First-principles data

* bare diamond(100) surface in its (2×1) symmetric-dimer reconstruction, etch step NF3(g) → F (on 1 C) + NF2 (near the surface, with no covalent bond to it) (NF3 breaking its N-F bond), simulation box with 1.01 nm² in-plane area: r2SCAN+rVV10 (remark: a structure isn't fully relaxed; r2SCAN+rVV10's magnetism here may be an artefact) zero-point vibrational energy (ZPVE) contribution to the reaction energy from isolated reactants to product 0.01 eV
* tungsten replacing one silicon atom in the outermost layer of the (0001) surface of Ti5Si3 terminated by silicon and titanium: r2SCAN+rVV10 on rescaled rev-vdW-DF2 geometries (remark: the same calculation in rev-vdW-DF2 missed its lab check on pure metals; the slab may have a lower magnetic state; reference state: run without spin, though it may be magnetic) energy of the impurity at this site relative to the same kind of site 5.1 Å deep (negative means more stable here) -0.04 eV
* gaseous Co(CO)(NO)(NMe3), name: carbonyl(nitrosyl)(trimethylamine)cobalt: binary-encounter-Bethe (BEB) theory on Hartree-Fock orbitals with an ωB97M-V threshold (remark: not checked against measurements; its ionization threshold is unsure; spin-contaminated) total ionization cross section at an incident electron energy of 8 eV 0.0729 Å², total ionization cross section at an incident electron energy of 10 eV 0.343 Å², total ionization cross section at an incident electron energy of 12 eV 0.750 Å², total ionization cross section at an incident electron energy of 15 eV 1.59 Å², total ionization cross section at an incident electron energy of 20 eV 4.32 Å², total ionization cross section at an incident electron energy of 30 eV 9.79 Å²
* dissociation of adsorbed Al(CH3)2Cl into adsorbed Al(CH3)2 and Cl on PF3-precovered Al/Ni-terminated NiAl(110) (3.2 PF3/nm²), slab area 0.94 × 10⁻¹⁴ cm² per cell: rev-vdW-DF2 (remark: this method missed its lab check on clean surfaces' barriers; it may split as it lands; no saddle was found on the path) Ea along the proposed path (from the adsorbed reactant) 0.12 eV